First-principles data

| Compound | Space group | System | Functional | Remark | Result |
|---|---|---|---|---|---|
| W7Nb | P-4m2 | - | PW91 | doubtful | N(E) within ~0.2 eV of E_F 0.449 states/eV per atom |
| BiRu3Hf3AsP | P-6, No. 174 | at a pressure of 10 GPa | PBEsol | - | N(E) within ~0.2 eV of E_F 0.438 states/eV per atom |
| MgZnS2 | P4/mmm | on the lattice of MgZnSe2 | PBEsol | doubtful | N(E) within ~0.2 eV of E_F 0.059 states/eV per atom |
| WTaS2Se2 | P3m1, No. 156 | - | r2SCAN | - | N(E) within ~0.2 eV of E_F 0.410 states/eV per atom |
| Bi2CSe | Cm | - | PBE | - | N(E) within ~0.2 eV of E_F 0.113 states/eV per atom |
| GaCr3B4 | Pmmm, No. 47 | (001) biaxial strain, ε = +1.2% | PBE+rVV10L | - | N(E) within ~0.2 eV of E_F 0.580 states/eV per atom; strain energy 3.797 meV per atom; avg. in-plane stress (+ = tension) 5.919 GPa |
| ε-Cu3Sn | Pmmn | +2.4% biaxial strain in the (001) plane | PBE+D3(BJ) | - | N(E) within ~0.2 eV of E_F 0.252 states/eV per atom |
| Ge2SiC | P-4m2, No. 115 | (100) biaxial strain, ε = -2% | PBEsol | - | N(E) within ~0.2 eV of E_F 0.083 states/eV per atom; strain energy 9.658 meV per atom; avg. in-plane stress (+ = tension) -4.663 GPa |
| CuRu2 | P4/mmm, No. 123 | - | PBEsol | - | N(E) within ~0.2 eV of E_F 1.455 states/eV per atom; C11 332.6 GPa; C12 13.03 GPa; C13 217.1 GPa; C33 336.0 GPa; C44 110.0 GPa |
| CrB-type YSi | Cmcm | -1.2% biaxial strain in the (100) plane | PBE | - | N(E) within ~0.2 eV of E_F 0.518 states/eV per atom; average electron speed at the Fermi level 4.405 10⁵ m/s; strain energy 3.659 meV per atom; avg. in-plane stress (+ = tension) -2.292 GPa |
| CuCo6 | R-3m, No. 166 | (0001) biaxial strain, ε = +1% | PBEsol | - | N(E) within ~0.2 eV of E_F 0.977 states/eV per atom; degree of spin polarisation around E_F -67.61 %; largest on-site spin moment 1.666 Bohr magnetons; strain energy 3.288 meV per atom; avg. in-plane stress (+ = tension) 4.788 GPa |
| ReMoSe4 | P-6m2, No. 187 | - | rev-vdW-DF2 | - | N(E) within ~0.2 eV of E_F 0.592 states/eV per atom; degree of spin polarisation around E_F 9.77 %; largest on-site spin moment 0.286 Bohr magnetons |
| IrPtGeSi | Pm, No. 6 | - | PBE | - | N(E) within ~0.2 eV of E_F 0.153 states/eV per atom |
| MoVN2 | P-6m2 | on the lattice of MoNbN2 | LDA | - | N(E) within ~0.2 eV of E_F 0.502 states/eV per atom; average electron speed at the Fermi level 3.065 10⁵ m/s |
| cadmium tin phosphide | R3m, No. 160 | +1.5% strain applied along the [0001] axis | r2SCAN+rVV10 | - | N(E) within ~0.2 eV of E_F 0.098 states/eV per atom |
| TaMo3N4 | R-3m | at 1.5 GPa | PBEsol | - | N(E) within ~0.2 eV of E_F 0.625 states/eV per atom |
| ordered CoGe0.4Si0.6 | P4/mmm, No. 123 | under biaxial strain of +1% in the (001) plane, other dimensions fixed | PBE | - | N(E) within ~0.2 eV of E_F 0.599 states/eV per atom; degree of spin polarisation around E_F -30.03 %; largest on-site spin moment 0.689 Bohr magnetons; strain energy 2.646 meV per atom; avg. in-plane stress (+ = tension) 3.651 GPa |
| AuNi3 | Imm2, No. 44 | (010) biaxial strain, ε = +1% | LDA | - | N(E) within ~0.2 eV of E_F 1.774 states/eV per atom; average electron speed at the Fermi level 1.659 10⁵ m/s; degree of spin polarisation around E_F -75.98 %; largest on-site spin moment 0.533 Bohr magnetons |
| MoAg | Cmmm | +2.4% biaxial strain in the (010) plane, other dimensions held | PW91 | doubtful: it relaxed to a cell whose proportions differ from the given one's by over 8% | N(E) within ~0.2 eV of E_F 0.759 states/eV per atom; average electron speed at the Fermi level 5.039 10⁵ m/s; strain energy 18.72 meV per atom; avg. in-plane stress (+ = tension) 7.204 GPa |
| Co6TaTi | P4/mmm, No. 123 | - | LDA | - | N(E) within ~0.2 eV of E_F 1.259 states/eV per atom; largest on-site spin moment 0.000 Bohr magnetons |
| CaF2-type cobalt disilicide | - | (001) biaxial strain, ε = +1% | RPBE | - | N(E) within ~0.2 eV of E_F 0.369 states/eV per atom; average electron speed at the Fermi level 7.050 10⁵ m/s; strain energy 1.600 meV per atom; avg. in-plane stress (+ = tension) 1.973 GPa |
| Sn2AuNi5 | Amm2, No. 38 | -1.5% strain applied along the [010] axis | PBEsol | - | N(E) within ~0.2 eV of E_F 0.575 states/eV per atom; strain energy 1.458 meV per atom; uniaxial stress (+ tensile, − compressive) -2.450 GPa |
| tetragonal Ba122 | I4/mmm, No. 139 | (001) biaxial strain, ε = -1.5% | r2SCAN+rVV10 | doubtful | N(E) within ~0.2 eV of E_F 0.662 states/eV per atom |
| CuNiAl | P3m1, No. 156 | - | LDA | - | N(E) within ~0.2 eV of E_F 0.528 states/eV per atom |